Computed values

We ran r2SCAN on r2SCAN+rVV10 geometries on a surface Au atom (bonded to 9 Au, and to Cl of the adsorbate; level with the adsorbate-free surface's top heavy atom; one of 3 alike) beside the adsorbed product of the step TiCl4 → TiCl3* + Cl* on bare Au(111) (coverage 0.86 per nm²) (remark: the real surface's full reconstruction is left out; the product may have lower forms) and found that its Bader charge of Au (ground state) is 0.08 e and its Bader charge of Au (with the core hole, counting its charge) is 0.41 e. When an Au_Si center in ruthenium monosilicide (RuSi) (Pm-3m) is calculated with r2SCAN, the Bader charge of Au is -0.40 e, the magnetic moment of Au is 0 μB, the relaxation volume is 6.6 Å³, the shortest Au-Ru distance is 2.64 Å and the shortest Au-Si distance is 2.91 Å. When Au migration by the interstitial mechanism in TaN (P-6m2) is calculated with r2SCAN, the Bader charge of Au (at the transition state) is -0.33 e, the magnetic moment of Au (at the transition state) is 0 μB, the relaxation volume (at the transition state) is 31.5 Å³, the shortest Au-N distance (at the transition state) is 1.98 Å and the shortest Au-Ta distance (at the transition state) is 2.38 Å. We ran r2SCAN on an extra Au atom in amorphous Mo2C (relaxed from the largest voids, mean over sites) (remark: a learned potential made the glass) and found that its Bader charge of Au (at rest) is -0.84 e, its Bader volume of Au (at rest) is 18.7 Å³, its magnetic moment of Au (at rest) is 0 μB and its distance from Au to its nearest atom (at rest) is 2.44 Å. When Au diffusion by exchange with a vacancy in ditungsten carbide (W2C) (P-31m) (substitutional on the W site, paired with V_W) is calculated with r2SCAN, the Bader charge of Au (in the lowest state) is -0.44 e, the magnetic moment of Au (in the lowest state) is 0 μB, the relaxation volume (in the lowest state) is 1.1 Å³, the shortest Au-C distance (in the lowest state) is 2.03 Å and the shortest Au-W distance (in the lowest state) is 2.63 Å. When an extra Au atom in amorphous Ni50Ta50 (relaxed from the largest voids, mean over sites) is calculated with r2SCAN (remark: a learned potential made the glass), the Bader charge of Au (at the easiest hop's saddle) is -1.19 e, the Bader volume of Au (at the easiest hop's saddle) is 20.2 Å³, the magnetic moment of Au (at the easiest hop's saddle) is 0 μB and the distance from Au to its nearest atom (at the easiest hop's saddle) is 2.49 Å. When substitutional Au on the Ru site in amorphous Ru46W28N26 (mean of the per-site values) is calculated with r2SCAN (remark: a learned potential made the glass), the Bader charge of Au is -0.53 e, the Bader volume of Au is 17.9 Å³, the magnetic moment of Au is 0 μB and the distance from Au to its nearest atom is 2.47 Å. When one Au interstitial in FSG (SiOF) with 7% F (q = 0, ensemble mean over amorphous models, lowest-energy site in each) is calculated with r2SCAN (remark: the glass is a bond-switching model), the Bader charge of Au is 0.03 e and the net spin moment is 1 μB.